r2SCAN+U run on Ag2CuF4 (Cmmm) finished: mean Bader charge on silver atoms = 0.76 e, mean Bader charge on copper atoms = 1.39 e, mean Bader charge on fluorine atoms = -0.73 e
DFT (r2SCAN) run on Sc₃Sb₂O₂ (C2/m) finished: mean Bader charge on scandium atoms = 1.81 e, mean Bader charge on antimony atoms = -1.30 e, mean Bader charge on oxygen atoms = -1.42 e
DFT (r2SCAN) run on Nb2Se3 (C2/m) finished: mean Bader charge on niobium atoms = 1.33 e, mean Bader charge on selenium atoms = -0.88 e
r2SCAN+rVV10 run on NaMn(SCN)₃·3H₂O (P-3) finished: mean Bader charge on sulfur atoms = 0.17 e
DFT (r2SCAN) run on Zn₂Mg₁₅La₂ (R-3m) finished: mean Bader charge on lanthanum atoms = 1.15 e, mean Bader charge on magnesium atoms = 0.91 e, mean Bader charge on zinc atoms = -1.37 e
r2SCAN+U run on NiCo3O8 (C2/m) finished: mean Bader charge on nickel atoms = 1.53 e, mean Bader charge on cobalt atoms = 1.67 e, mean Bader charge on oxygen atoms = -0.82 e
DFT (r2SCAN) run on YMg5Ag6 (P2/m) finished: mean Bader charge on yttrium atoms = 1.62 e, mean Bader charge on magnesium atoms = 1.53 e, mean Bader charge on silver atoms = -1.55 e
DFT (r2SCAN) run on Ni7Pt4 (P-1) finished: mean Bader charge on nickel atoms = 0.28 e, mean Bader charge on platinum atoms = -0.49 e
DFT (r2SCAN) run on Cu₃NiLa₄ (Pmm2) finished: mean Bader charge on lanthanum atoms = 1.11 e, mean Bader charge on nickel atoms = -1.19 e, mean Bader charge on copper atoms = -1.08 e
DFT (r2SCAN) run on ZnCu₈ (I4/mmm) finished: mean Bader charge on copper atoms = -0.03 e, mean Bader charge on zinc atoms = 0.24 e
DFT (r2SCAN) run on TiIrZnGa (F-43m) finished: mean Bader charge on titanium atoms = 1.40 e, mean Bader charge on iridium atoms = -1.83 e, mean Bader charge on zinc atoms = 0.13 e, mean Bader charge on gallium atoms = 0.29 e
DFT (r2SCAN) run on Cu₂MgY₆ (Immm) finished: mean Bader charge on yttrium atoms = 0.95 e, mean Bader charge on magnesium atoms = -1.60 e, mean Bader charge on copper atoms = -2.06 e
r2SCAN+rVV10 run on VBaSe₃ (P2₁/m) finished: mean Bader charge on barium atoms = 1.50 e, mean Bader charge on vanadium atoms = 1.40 e, mean Bader charge on selenium atoms = -0.97 e
DFT (r2SCAN) run on ScPt2Si (Cmcm) finished: mean Bader charge on scandium atoms = 1.70 e, mean Bader charge on platinum atoms = -1.28 e, mean Bader charge on silicon atoms = 0.86 e
DFT (r2SCAN) run on Zn₄B₆O₁₂S (I-43m) finished: mean Bader charge on zinc atoms = 1.28 e, mean Bader charge on boron atoms = 2.45 e, mean Bader charge on oxygen atoms = -1.57 e, mean Bader charge on sulfur atoms = -0.94 e
DFT (r2SCAN) run on AlNiTa₂ (P4mm) finished: mean Bader charge on tantalum atoms = 0.19 e, mean Bader charge on nickel atoms = -1.51 e, mean Bader charge on aluminum atoms = 1.12 e
r2SCAN+rVV10 run on Cs3CaIn3I8 (R-3m) finished: mean Bader charge on cesium atoms = 0.81 e, mean Bader charge on calcium atoms = 1.53 e, mean Bader charge on indium atoms = 0.65 e, mean Bader charge on iodine atoms = -0.74 e
r2SCAN+U+rVV10 run on Co₂LiCl₆ (C2/c) finished: mean Bader charge on lithium atoms = 0.91 e, mean Bader charge on cobalt atoms = 1.29 e, mean Bader charge on chlorine atoms = -0.58 e
DFT (r2SCAN) run on InAg₃ (C2/m) finished: mean Bader charge on silver atoms = -0.12 e, mean Bader charge on indium atoms = 0.36 e
DFT (r2SCAN) run on ZnCo₂La (R-3m) finished: mean Bader charge on lanthanum atoms = 1.31 e, mean Bader charge on cobalt atoms = -0.52 e, mean Bader charge on zinc atoms = -0.26 e
r2SCAN+rVV10 run on SrCaCuSb2 (Cmc21) finished: mean Bader charge on strontium atoms = 1.41 e, mean Bader charge on calcium atoms = 1.35 e, mean Bader charge on copper atoms = -0.14 e, mean Bader charge on antimony atoms = -1.31 e
r2SCAN+rVV10 run on PuAgBr₆ (C2/m) finished: mean Bader charge on silver atoms = 0.66 e, mean Bader charge on plutonium atoms = 2.03 e, mean Bader charge on bromine atoms = -0.45 e
r2SCAN+rVV10 run on Cs3TiTe3 (C2/m) finished: mean Bader charge on cesium atoms = 0.76 e, mean Bader charge on titanium atoms = 1.35 e, mean Bader charge on tellurium atoms = -1.21 e
r2SCAN+rVV10 run on YLiCs₂At₆ (Fm-3m) finished: mean Bader charge on cesium atoms = 0.84 e, mean Bader charge on lithium atoms = 0.90 e, mean Bader charge on yttrium atoms = 1.89 e, mean Bader charge on astatine atoms = -0.75 e